First-principles data

| Crystal | Symmetry | Functional | Wavelength of the dip in reflectivity [nm] | dip reflectance [%] |
|---|---|---|---|---|
| 3R-NbSe2 | R3m | r²SCAN+rVV10 | 600 | 32 |
| Co-Ga-Al compound CoGaAl | Pnma | r2SCAN | 490 | 34 |